Compound; Symmetry; Functional; Softest optical mode frequency at q = 0 (negative if unstable) [1/cm]; Tr(κ_L)/3 at room temperature [W m⁻¹ K⁻¹]; κ_ph(300 K) perpendicular to the c axis [W m⁻¹ K⁻¹]; Isotopically pure lattice thermal conductivity κ_pure at room temperature, averaged over x, y and z [W m⁻¹ K⁻¹]
CdZn4Te5; I-4m2; DFT-PBEsol; 34.28; 7.182; 8.112; 7.357